Calculated properties

Formula	Space group	System	Functional	Atomic volume [Å³/atom]
MgZnSi	Pmmn	2 + 2 superlattice	HSE06	19.1